N-doped Pca2₁ HfO2 with N substituting on 3.12% of the anion sublattice and compensating O vacancies on 1.56% of O sites, (001) film at 0% biaxial strain, Hf32O61N2 cell, single domain, axis 1 the long one and 3 along the polarization as counted from fluorite by LDA (remark: not checked against measurements) → effective piezoelectric coefficient d33,f of a clamped film along the film normal -2.83 pm/V
orthorhombic (oIII, Pca2_1) Hf0.5Zr0.5O2 with 3.12% of its oxygen sites left vacant without charge compensation, (001) film at -2% biaxial strain, one quasi-random Hf16Zr16O62 cell, single domain, axis 1 the long one and 3 along the polarization as counted from fluorite by LDA (remark: not checked against measurements) → effective piezoelectric coefficient d33,f of a clamped film along the film normal -3.78 pm/V
polar orthorhombic (Pca21) ZrO2 with Gd on 12.5% of the cation sites and compensating vacancies on 3.12% of the O sites, (001) film at +2% biaxial strain, one quasi-random Zr28Gd4O62 cell, single domain, axis 1 the long one and 3 along the polarization as counted from fluorite by LDA (remark: not checked against measurements; a more distorted form of the stress-free polar phase is lower) → effective piezoelectric coefficient d33,f of a clamped film along the film normal -5.56 pm/V
polar Pca2₁ phase of HfO2 with 6.25 cat.% Mg and compensating vacancies on 3.12% of O sites, (001) film at -2% biaxial strain, one quasi-random Hf30Mg2O62 cell, single domain, axis 1 the long one and 3 along the polarization as counted from fluorite by r²SCAN+rVV10 (remark: not checked against measurements) → effective piezoelectric coefficient d33,f of a clamped film along the film normal -0.14 pm/V
N-doped Pca2₁ Hf0.5Zr0.5O2 with N substituting on 3.12% of the anion sublattice and compensating O vacancies on 1.56% of O sites, (111) film at -2% biaxial strain, one quasi-random Hf16Zr16O61N2 cell, single domain, axis 1 the long one and 3 along the polarization as counted from fluorite by LDA (remark: not checked against measurements) → effective piezoelectric coefficient d33,f of a clamped film along the film normal -2.24 pm/V